Within r²SCAN, wz-GaN with a cation-site La concentration of 16.7% ((0001) growth plane, +1% biaxial strain, one quasi-random Ga<sub>40</sub>La<sub>8</sub>N<sub>48</sub> simulation cell, free of domain walls) (remark: not checked against measurements) is found to have an elastic constant C<sub>11</sub> of 248 GPa, an elastic constant C<sub>12</sub> of 112 GPa, an elastic constant C<sub>13</sub> of 96 GPa, an elastic constant C<sub>33</sub> of 275 GPa and an elastic constant C<sub>44</sub> of 69 GPa.

Within LDA, Mg-Zr co-doped wurtzite AlN with 8.33% Mg and 8.33% Zr on the cation sites ((0001) growth plane, -3% biaxial strain, one quasi-random Al<sub>40</sub>Mg<sub>4</sub>Zr<sub>4</sub>N<sub>48</sub> simulation cell, free of domain walls) (remark: not checked against measurements) is found to have a piezoelectric coefficient e<sub>33</sub> of 1.43 C/m², a piezoelectric coefficient e<sub>31</sub> of -0.87 C/m², a piezoelectric coefficient e<sub>15</sub> of -0.62 C/m² and an e<sub>31</sub>,eff of a substrate-clamped thin film of -1.36 C/m².

The reaction Zr* + 4 F* + 2 NH3(g) → Zr vacancy + ZrF4(NH3)2(g) at a top Zr atom (originally bonded to already come out onto the surface, 6.4 Å from its site, and has 6 F) on fluorinated m-ZrO<sub>2</sub>(-111), F areal density 18.0 × 10¹⁴ cm⁻² (after surface restructuring, in a cell of 1.33 nm²) was studied in rev-vdW-DF2//r²SCAN+rVV10 (remark: not checked against measurements; the surface has many rebuilt forms, and lower ones may exist; the surface is metastable, as it has a lower form), where its ΔE<sub>overall</sub> per atom removed equals 0.33 eV.

the first transition state in the aqueous oxidation of the Si-H bond of Si(SiH3)3-H (a cluster model of silicon) by ClO⁻ (3 further explicit waters, etchant at 1 mol/L, multistep oxidation; at this point: Si-O forms) was studied in ωB97M-V/SMD//B3LYP-D4, where its Si-H Wiberg bond order (bond to the leaving group) equals 0.84, its q<sub>IAO</sub>(central Si) equals 0.09 e, its IAO charge on the leaving H equals -0.20 e and its Wiberg bond order (WBO) of the forming silicon–oxygen bond equals 0.13.

Within a collision-limit estimate on r²SCAN-D4//PBE0-D3(BJ), the gas-phase reaction GeMe2(OMe)2 → GeMe2(OMe) + OMe (remark: not checked against measurements) is found to have an upper-bound log10 k(p→∞) at 200 °C, with k in s⁻¹ of -20.8, an upper-bound log10 k(p→∞) at 300 °C, with k in s⁻¹ of -13.8 and an upper-bound log10 k(p→∞) at 400 °C, with k in s⁻¹ of -8.8.

the gas-phase reaction AlH2(hmds) → AlH2 + hmds (hmds: bis(trimethylsilyl)amido) was studied in a collision-limit estimate on CCSD(T)//PBE0-D3(BJ) (remark: not checked against measurements), where its upper-bound log10 k(p→∞) at 200 °C, with k in s⁻¹ equals -32.4, its upper-bound log10 k(p→∞) at 300 °C, with k in s⁻¹ equals -23.3 and its upper-bound log10 k(p→∞) at 400 °C, with k in s⁻¹ equals -17.0.

Within LAK on r²SCAN geometries, a Zn atom (bonded to 4 O; 3.52 Å from the defect) at an O vacancy holding one H (charge +1; as H on metal; the missing O was bonded to 1 In and 2 Ga; nearest metals Ga at 1.7 Å, In at 2.2 Å, Ga at 2.5 Å, Zn at 3.0 Å and Ga at 3.5 Å) in low-density amorphous InGaZnO<sub>4</sub> (5.53 g/cm³) (remark: such values missed their lab check; a learned potential made the glass) is found to have a ⁶⁷Zn NMR quadrupolar coupling parameter C_Q of -15.1 MHz.

Within HSE06, O vacancy near the amorphous Al<sub>2</sub>O<sub>3</sub>/amorphous InGaZn<sub>4</sub>O<sub>7</sub> interface (6.7 Å into the amorphous InGaZn4O7 from interface 2, total charge 0, reaction: the O vacancy + H2 → 2 H on its cations) (remark: one path at one site in one model; the products have a lower arrangement; not checked against measurements) is found to have a formation energy of the final state from the neutral site and gas-phase H<sub>2</sub> of 0.61 eV.

The etch step (*Ge)(*GeH)(*Si)Si(OH) + H2O(g) → (*Ge)(*Si)Si(OH)2 + *GeH2 (H2O breaking the Si-Ge dimer bond) on Si0.5Ge0.5(100), with OH on each dimer's Si and H on its Ge, on alternate sides of the row (at the Si that starts bonded to O at 1.66, Si at 2.36, Ge at 2.40 and Ge at 2.46 Å, whose 2.46 Å bond breaks, 1.22 nm² cell) was studied in HSE06-D3(BJ)//r²SCAN+rVV10 with a ωB97M-V cluster correction (remark: r2SCAN+rVV10 missed its lab check on barriers; one random arrangement of the alloy), where its E<sub>act</sub> (adsorbed reactants → TS) equals 1.40 eV, its relative TS energy (separated reactants = 0) equals 0.78 eV and its back-reaction barrier equals 1.86 eV.

An O atom (in CO; bonded to C) of the adsorbed product of the step Ni(CO)4 → Ni(CO)3* + CO* on uncovered (0001) face of ruthenium (adsorbed at a surface density of 0.99 × 10¹⁴ per cm²) was studied in r²SCAN on r²SCAN+rVV10 geometries (remark: the product may have lower forms), where its O Bader charge (ground state) equals -1.13 e, its Bader charge of O with the core hole (hole charge included) equals -0.72 e and its adsorbate Bader electron gain in the core-hole state (overstates charge transfer) equals 0.98.

ZB AlN containing 16.7% magnesium and 16.7% silicon (cation basis) (fully relaxed, single Al<sub>32</sub>Mg<sub>8</sub>Si<sub>8</sub>N<sub>48</sub> SQS) was studied in HSE06 on r²SCAN+rVV10 geometries (remark: not checked against measurements), where its VBM relative to wurtzite, aligned at the anions equals -0.39 eV and its ΔE<sub>c</sub> relative to wurtzite (anion-aligned) equals -0.83 eV.

interstitial H in amorphous In-Zn oxide (In:Zn = 1:1) (charge +1, as a hydroxyl whose O is bonded to In at 2.15 Å, In at 2.18 Å, In at 2.54 Å, with the next O 1.68 Å from H) was studied in r²SCAN (remark: a learned potential made the glass; this method's wavenumbers just missed their lab check), where its O-H stretching mode frequency (harmonic) equals 3127 cm⁻¹, its O-H bond length equals 0.993 angstrom and its Bader charge of H equals 0.62 e.